magnesium wolframate (space group No. 5) by DFT-PBEsol -> E_f -2.39 eV/atom; vs experiment: MgWO4 (P2/c): formation enthalpy = -1518.3 kJ/mol (298 K, drop solution calorimetry)